- Ti₂CN (P4/mmm): PBE lowest optical phonon frequency at Γ (imaginary shown as negative) 290.4 cm-1
- Ga₃Al₃PAs₅ (P3m1): GFN1-xTB (tight binding) lowest optical phonon frequency at Γ (imaginary shown as negative) 32.31 cm-1
- Al₄P₃As (Cm): PBEsol lowest optical phonon frequency at Γ (imaginary shown as negative) 86.58 cm-1, mean high-frequency relative permittivity 8.598, long-wavelength index of refraction (isotropic average) 2.932
- niobium vanadium tungsten selenide (NbVWSe₈) (Cm): PET-MAD-S 1.6 (machine-learned potential) (remark: doubtful: it relaxed to a cell whose proportions differ from the given one's by over 8%) lowest optical phonon frequency at Γ (imaginary shown as negative) -65.44 cm-1
- InGaPAs (R3m), +1.5% biaxial strain in the (0001) plane, other dimensions held: PBE lowest optical phonon frequency at Γ (imaginary shown as negative) 56.56 cm-1
- Sn₃SeTe₂ (P3̄m1), (0001) plane strained biaxially by +1.2%: PBEsol lowest optical phonon frequency at Γ (imaginary shown as negative) 11.35 cm-1
- Ca-Cd compound CaCd₂ (I4/mmm): PBE lowest optical phonon frequency at Γ (imaginary shown as negative) 88.62 cm-1
- wurtzite InAs (P63mc), +2% biaxial strain in the (0001) plane: r²SCAN+D3(BJ) lowest optical phonon frequency at Γ (imaginary shown as negative) 38.27 cm-1
- B20 CoSi (P213), +1% biaxial strain in the (001) plane, other dimensions held: PET-OMat-S (machine-learned potential) lowest optical phonon frequency at Γ (imaginary shown as negative) 167.9 cm-1
- MgGe₃O₇ (C2): rigid-ion Morse (force field) lowest optical phonon frequency at Γ (imaginary shown as negative) -40.14 cm-1
- Pb₂SeTe (R3̄m), (0001) plane strained biaxially by -1%: PBEsol lowest optical phonon frequency at Γ (imaginary shown as negative) 48.37 cm-1
- In₂Ga₂Sb₃F₃ (R3): PET-MAD-S 1.6 (machine-learned potential) lowest optical phonon frequency at Γ (imaginary shown as negative) 18.08 cm-1
- B₂NP (R3m), (0001) plane strained biaxially by -1%: PBE lowest optical phonon frequency at Γ (imaginary shown as negative) 297.7 cm-1
- calcium magnesium silicide (P4/nmm): PET-OMAD-S (machine-learned potential) lowest optical phonon frequency at Γ (imaginary shown as negative) 141.0 cm-1
- Th-Fe-Al compound ThFe₄Al₈ (I4/mmm): PBEsol lowest optical phonon frequency at Γ (imaginary shown as negative) 107.0 cm-1
- cubic rubidium hexafluorosilicate, uniaxial strain ε = +0.5% along [001]: r2SCAN lowest optical phonon frequency at Γ (imaginary shown as negative) 82.06 cm-1, mean high-frequency relative permittivity 1.884, long-wavelength index of refraction (isotropic average) 1.373, birefringence (n_e − n_o) 0.000 [experiment: unstrained Rb2SiF6 (Fm-3m): refractive index 1.3534 (at 589 nm)]